C56H28Si11O5 glass (1.690 g/cc) was studied in r2SCAN+rVV10 (remark: a learned potential made the glass), where its Young's modulus equals 66.611 GPa, its mean bond length equals 1.599 Å, its formation energy equals 0.034 eV/atom and its pressure equals -0.649 GPa.